DFT results

Al2C (P63/mmc) by r²SCAN => phonon mean free path at 50% cumulative lattice thermal conductivity at 300 K (BTE, r2SCAN) 91.3 nm, four-phonon contribution to the total scattering rate of heat-carrying phonons at 300 K (BTE, r2SCAN) 2.2 %
Ho2C2Te (C2/c) by r²SCAN => phonon mean free path at 50% cumulative lattice thermal conductivity at 300 K (BTE, r2SCAN) 10.3 nm, four-phonon contribution to the total scattering rate of heat-carrying phonons at 300 K (BTE, r2SCAN) 12.0 %
olivine-type GaYCaO4 (Pnma) by r²SCAN => phonon mean free path at 50% cumulative lattice thermal conductivity at 300 K (BTE, r2SCAN) 73.2 nm, isotropic average of the lattice thermal conductivity tensor at 300 K without isotopic disorder (phonon Boltzmann equation, r2SCAN meta-GGA) 9.88 W/m-K, four-phonon contribution to the total scattering rate of heat-carrying phonons at 300 K (BTE, r2SCAN) 3.0 %
LiAg3O4 (P-43n) by r²SCAN => phonon mean free path at 50% cumulative lattice thermal conductivity at 300 K (BTE, r2SCAN) 21.4 nm, four-phonon contribution to the total scattering rate of heat-carrying phonons at 300 K (BTE, r2SCAN) 6.4 %
BaY2NiO5 (Immm) by r²SCAN => phonon mean free path at 50% cumulative lattice thermal conductivity at 300 K (BTE, r2SCAN) 7.7 nm, four-phonon contribution to the total scattering rate of heat-carrying phonons at 300 K (BTE, r2SCAN) 11.3 %
Al2Y4O (I4/mmm) by r²SCAN => phonon mean free path at 50% cumulative lattice thermal conductivity at 300 K (BTE, r2SCAN) 43.3 nm, four-phonon contribution to the total scattering rate of heat-carrying phonons at 300 K (BTE, r2SCAN) 18.1 %
Gd2SnI2 (P-3m1) by r2SCAN+rVV10 => phonon mean free path at 50% cumulative lattice thermal conductivity at 300 K (BTE, r2SCAN) 33.4 nm, four-phonon contribution to the total scattering rate of heat-carrying phonons at 300 K (BTE, r2SCAN) 10.9 %
CaAs2P (P-1) by r²SCAN => phonon mean free path at 50% cumulative lattice thermal conductivity at 300 K (BTE, r2SCAN) 19.1 nm, four-phonon contribution to the total scattering rate of heat-carrying phonons at 300 K (BTE, r2SCAN) 7.8 %
MnSr2SbO6 (I4/m) by r²SCAN => phonon mean free path at 50% cumulative lattice thermal conductivity at 300 K (BTE, r2SCAN) 18.3 nm, four-phonon contribution to the total scattering rate of heat-carrying phonons at 300 K (BTE, r2SCAN) 10.5 %
Sn3Te4 (R-3m) by r2SCAN+rVV10 => phonon mean free path at 50% cumulative lattice thermal conductivity at 300 K (BTE, r2SCAN) 18.2 nm, four-phonon contribution to the total scattering rate of heat-carrying phonons at 300 K (BTE, r2SCAN) 9.0 %
Nb3N2 (R-3c) by r²SCAN => phonon mean free path at 50% cumulative lattice thermal conductivity at 300 K (BTE, r2SCAN) 110.1 nm, four-phonon contribution to the total scattering rate of heat-carrying phonons at 300 K (BTE, r2SCAN) 11.1 %, increase in κL from natural abundance to isotopically pure at 300 K in r2SCAN 0.08 %
ordered HgGeAs0.5P1.5 (C2) by r²SCAN => phonon mean free path at 50% cumulative lattice thermal conductivity at 300 K (BTE, r2SCAN) 48.3 nm, four-phonon contribution to the total scattering rate of heat-carrying phonons at 300 K (BTE, r2SCAN) 21.4 %